When Sn2CsBr5 [I4/mcm] (+1.5% uniaxial deformation along [110]) is calculated with PBEsol (remark: doubtful), the electron effective mass is 0.40 m_0. When HfZnCuLiS4 [P222] (-2% uniaxial deformation along [010]) is calculated with PBEsol, the electron effective mass is 0.49 m_0. We ran r2SCAN on Si2C3 [C2/m] (-1% uniaxial deformation along [100]) and found that its electron effective mass is 0.57 m_0. We ran r2SCAN on HfSiO4 [Cmmm] and found that its electron effective mass is 0.56 m_0.